Calculated properties

Calculations on a Mg4ScZn5(110) slab in P4/mmm (4.6 Å thick film) with hybrid DFT (HSE06) yield a calculated E_gap of 0.00 eV. Calculations on an OsRuP4(110) slab in P2/m (10.1 Å thick film) with hybrid DFT (HSE06) yield a calculated E_gap of 0.00 eV.